DFT results

We ran r2SCAN+SOC on a (11-20)-oriented MoTaCN surface (P3m1) (film 5.9 angstroms in thickness) and found that its work function is 3.79 eV.